Computed values

1. GdVO4 in I41/amd: DFT (r2SCAN) magnitude of the spin-spiral wave vector q 0 ° per nm, departure from collinearity between the closest mutually rotated neighbouring moments in the spiral 0.00 °